Calculated properties

| crystal | system | functional | remark | log10 of the rate constant of the reaction from the adsorbed state in s⁻¹ (250 °C) |
|---|---|---|---|---|
| NH$_2$/NH-terminated amorphous Si$_3$N$_4$ (4.3 NH$_2$/nm², 4.3 NH/nm²) | reaction [C2H3O2]* + Mo(NtBu)2(NMe2)2 → NMe2* + [C2H3O2]Mo(NtBu)2(NMe2) (Mo(NtBu)2(NMe2)2 = bis(tert-butylimido)bis(dimethylamido)molybdenum) at a full inhibitor layer of acetic acid (bound by AcOH + NH2* → C2H3O2* + NH3; 4.3 per nm²), surface cell area 1.16 nm², p = 10 Pa | transition-state theory on optB88-vdW//r2SCAN+rVV10 | not checked against measurements; an unconfirmed saddle; crowded by its periodic images; its edge-sharing tetrahedra may be unusually reactive; one patch of a glass that a learned potential made; other bonds change too; the slab has a lower form; with estimated vibrations | -11.7 |